formula, space group, functional, E_vac − EF [eV], experiment
Th(100) slab, Fm-3m, r2SCAN+rVV10, 3.6, Th (Fm-3m): work function = 3.42 eV (thermionic)
Ba2GaSnN(012) slab, P2_1/m, DFT (r2SCAN), 2.8, -